Simulation summary

At the r²SCAN level, a (101̄3) slab of UTi (space group P6/mmm, no. 191) shows a work function Φ of 3.7 eV. According to r²SCAN, Ti₂TaN₂ (space group R3̄m, no. 166) has a magnetic moment of 0.0 μB/atom. At the r²SCAN level, Ag2HfTiO5 (space group P-1) shows a magnetic moment of 0.0 μB/atom. According to r²SCAN, Ga₈C (space group P2₁/m, no. 11) has a formation energy of 0.1 eV atom⁻¹. According to r²SCAN, Sc₃B (space group P6₃/mmc, no. 194) (remark: the magnetic order is undecided) has a maximum magnetic moment on an individual atom of 0.39 μB, a saturation magnetization of 0.17 T, a magnitude of the spin polarisation of the Fermi-level density of states of 6 % and an energy of the lowest non-ferromagnetic order relative to the ferromagnetic state of 5 meV per magnetic atom. At the r2SCAN+U level, MnInO2(BO3) (space group P3c1) shows a formation energy of -2.1 eV atom⁻¹. According to r2SCAN+rVV10, CrNbRuSe₆ (space group C2/m, no. 12) has a maximum magnetic moment on an individual atom of 2.25 μB, a saturation magnetization of 0.00 T, a magnitude of the spin polarisation of the Fermi-level density of states of 0.00 % and an energy of the lowest non-ferromagnetic order relative to the ferromagnetic state of -34 meV per magnetic atom. At the r2SCAN+rVV10 level, YAl₃Te₆ (space group P2/m, no. 10) (spin-unpolarized) shows a formation energy of -0.7 eV atom⁻¹.